Computed values

Pb3SnSe3Te in R3m, ε_biax = -2% in the (0001) plane by PET-OMat-S (machine-learned potential) (remark: without LO-TO splitting) → highest phonon wavenumber at q = 0 (without LO–TO splitting) 156 1/cm